Computed values

compound & symmetry & theory & density of states N(E) averaged over approximately EF ± 0.2 eV [states/eV per atom] \\
\hline
Zn2SnCuO4 & Imm2 & DFT (LDA) & 0.248 \\